First-principles data

ordered Ga0.5Al0.5P (space group P21/m)
functional: LDA
remark: doubtful: it includes the strain energy of another functional's geometry
E_form: -0.30 eV per atom

MgZrZn2 (space group P4/mmm)
functional: MACE-MPA-0 (machine-learned potential)
incompressibility: 66 GPa

BaRh2P2 (space group I4/mmm)
functional: r²SCAN
electronic density of states near the Fermi level (within about 0.4 eV): 0.656 states/eV per atom

SrCaCr2O8 (space group I-4m2)
functional: GGA-PBEsol
incompressibility: 70 GPa

Nb2W5 (space group R-3m)
functional: SevenNet-0 (machine-learned potential)
lowest optical-branch frequency at the BZ center (negative for an imaginary mode): 67.87 cm⁻¹

SrSnTeO6 (space group P312), (11-20) surface, 10.7 Å film
functional: rVV10
remark: doubtful: it includes the strain energy of another functional's geometry
surface energy γ: 1.34 J/m²

L12 Pd3Sn (space group Pm-3m), Au substituting for Pd, 1 in 24
functional: SevenNet-l3i5 (machine-learned potential)
ΔE_sub: 0.39 eV

Cd3ZnTe4 (space group Pmc21)
functional: PET-OMAD-S (machine-learned potential)
remark: without LO-TO splitting
top zone-centre optical mode: 185 cm⁻¹

Zr6PdSe2, slab model of the (10-10) surface, ≈13-Å-thick layer with the outermost Zr substituted by Sn, indices in the ordered crystal's lattice basis
functional: r²SCAN
WF: 4.38 eV

Co2Ag2CuRu (space group C2/m)
functional: r²SCAN
E_form: 0.37 eV per atom

Pt3In (space group I4/mmm), (100) surface, 8.1 Å film
functional: HSE
electronic density of states near the Fermi level (within about 0.2 eV): 0.541 states/eV per atom

ScHfIrCu (space group F-43m)
functional: SevenNet-0 (machine-learned potential)
incompressibility: 147 GPa

MgSb2F8 (space group C2/m)
functional: PBEsol+D3(BJ)
remark: doubtful: it includes the strain energy of another functional's geometry
E_form: -2.63 eV per atom

Zr2TiVN4(11-20) (space group R3m), 7.7 Å thick
functional: HSE03
calculated E_g: 0.00 eV

Hg5ZnS6 (space group P3m1), neutral interstitial mercury, 36-atom simulation cell, with respect to the elemental phases
functional: GGA-PBEsol
formation energy E_f: 1.39 eV

germanium phosphide (space group R-3m), two-dimensional crystal, 2 monolayers
functional: r2SCAN+D3(BJ)
cleavage energy E_cl: 0.33 J/m²

Mg2Zn3Se2Te3 (space group Cm), copper on the zinc site (site 1 of 3), site fraction 1/9
functional: MACE-MPA-0 (machine-learned potential)
ΔE_sub: 0.97 eV

Ca3LaSn12 (space group P4/mmm), neutral missing tin atom (site 1 of 5), supercell of 32 atoms
functional: LDA
remark: doubtful
electronic density of states near the Fermi level (within about 0.4 eV): 0.484 states/eV per atom

Sc4Zn6SiGe (space group Fmm2)
functional: LDA
V/N: 16.0 Å³ per atom

IrZn2Ge, slab model of the (0001) surface, around 8 Å in thickness, indices relative to the ordered structure's axes
functional: HSE
calculated E_g: 0.00 eV

ordered InAs0.6Sb0.4 (space group C2/m), neutral arsenic antisite on the indium site (site 1 of 3), supercell of 30 atoms
functional: LDA
electronic density of states near the Fermi level (within about 0.4 eV): 0.514 states/eV per atom

Zr6SnBi2(10-10) (space group P-62m), 6.7 Å thick
functional: r²SCAN
mean distance to the closest neighbouring atom: 2.914 Å
slab thickness d between the centres of the outermost atoms: 4.650 Å
shortest interatomic contact: 2.848 Å

Co7NiCu4 (space group P3m1)
functional: GGA-PBEsol
electronic density of states near the Fermi level (within about 0.4 eV): 0.852 states/eV per atom
spin polarization near the Fermi level: -40.21 %
shear modulus (VRH average): 87.27 GPa
E_Hill: 230.0 GPa
elastic stiffness c11: 354.2 GPa
elastic stiffness c12: 178.1 GPa

NiAs-type palladium monotelluride
functional: r²SCAN
electronic density of states near the Fermi level (within about 0.2 eV): 0.517 states/eV per atom
mean Fermi velocity ⟨v_F⟩: 5.780 10⁵ m/s